According to r2SCAN, a (001)-oriented surface of Fe2Pt2Ni5 (C2/m) (12.5 Å thick film) has a net magnetization of 1.19 μ_B/atom.
According to HSE06, a (100)-oriented surface of TaCo2Ni (I-4m2) (5.4 Å thick film) has a net magnetization of 0.93 μ_B/atom.
According to r2SCAN, a (010)-oriented surface of NaMn3O6 (C2/m) (12.6 Å thick film) has a net magnetization of 0.93 μ_B/atom.
According to r2SCAN, a (010)-oriented surface of VNiGe (Pnma) (5.4 Å thick film) has a net magnetization of 0.73 μ_B/atom.